Computed values

* SiH3Cl* → SiH3* + Cl* step on Si-terminated t-MoSi2(112) at a N(CH3)2 precoverage of 4.0 nm⁻², 1.24 nm² cell: RPBE//rev-vdW-DF2 (remark: the barrier may be too low, as DFT didn't follow the whole path) E_TS relative to the gas-phase reactant 2.14 eV
* Al(C2H5)3* → Al(C2H5)2* + C2H5* on the (111) face of Al3Sc, Al/Sc-terminated, with 5.2 C2H5 nm⁻² preadsorbed, 1.16 nm² cell: RPBE//rev-vdW-DF2 (remark: the layer rearranges into a higher form than its reference, and a lower one may exist) E_TS relative to the gas-phase reactant 3.93 eV
* reaction Ir(MeCp)(chd)* → Ir(chd)* + (MeCp)* on Ir(111) precovered with 5.6 CO per nm², 1.61 nm² cell, chd: 1,3-cyclohexadiene: r2SCAN+rVV10//rev-vdW-DF2 (remark: the same calculation in rev-vdW-DF2 missed its lab check on clean surfaces' barriers; any barrier to entering the layer is left out; DFT didn't follow the whole path) E_TS relative to the gas-phase reactant -0.43 eV
* SiH(CH3)3_ads → SiH(CH3)2_ads + CH3_ads on the Ru(0001) slab (areal density of preadsorbed CH3 = 5.9 nm⁻²), 1.02 nm² cell: r2SCAN+rVV10//rev-vdW-DF2 (remark: the same calculation in rev-vdW-DF2 missed its lab check on clean surfaces' barriers; any barrier to entering the layer is left out; only an estimate, as no saddle converged) E_TS relative to the gas-phase reactant -0.04 eV
* CH3OH* → CH2OH* + H* on Mo(321) precovered with 1.2 C6H6/nm², 1.67 nm² cell: RPBE//rev-vdW-DF2 (remark: any barrier to entering the layer is left out) E_TS relative to the gas-phase reactant 0.46 eV
* the reaction Rh(C2H4)2(acac)* → Rh(C2H4)2* + acac* on Rh(111) precovered with 10.2 H per nm², 1.57 nm² cell, acac: acetylacetonate: r2SCAN+rVV10//rev-vdW-DF2 (remark: the same calculation in rev-vdW-DF2 missed its lab check on clean surfaces' barriers; any barrier to entering the layer is left out; the slab's lower magnetic state isn't used) E_TS relative to the gas-phase reactant -2.16 eV
* reaction Al(hfac)Cl2* → AlCl2* + hfac* on Al/Cu-terminated θ-CuAl2(101), hfac: hexafluoroacetylacetonate: RPBE//rev-vdW-DF2 (remark: DFT didn't follow the whole path) E_TS relative to the gas-phase reactant 1.16 eV
* the reaction Ni(iPr-dad)2* → Ni(iPr-dad)* + iPr-dad* on Ni/Si-terminated NiSi(111) precovered with 3.9 CH3 per nm², 1.54 nm² cell, iPr-dad: 1,4-diisopropyl-1,4-diazabutadiene: RPBE//rev-vdW-DF2 (remark: DFT didn't follow the whole path) E_TS relative to the gas-phase reactant 3.49 eV
* dissociation of adsorbed Si2Cl6 into 2 SiCl3* on Co/Si-terminated CoSi(100) precovered with 3.4 CO nm⁻², 1.17 nm² cell: rev-vdW-DF2 (remark: this method missed its lab check on clean surfaces' barriers; any barrier to entering the layer is left out; only an estimate, as no saddle converged) E_TS relative to the gas-phase reactant -0.27 eV
* Si2H6(ads) → SiH3SiH2(ads) + H(ads) on Si-terminated NiSi2(111), CO-precovered at 7.8 nm⁻², 1.15 nm² cell: RPBE//rev-vdW-DF2 (remark: the layer has a lower arrangement that the search missed; the surface itself rearranges; counts from the reactant's rearranged layer; the top may be too high, as its layer is in a higher form than the reactant's; the layer is metastable; any barrier to entering the layer is left out; only an estimate, as no saddle converged) E_TS relative to the gas-phase reactant 1.15 eV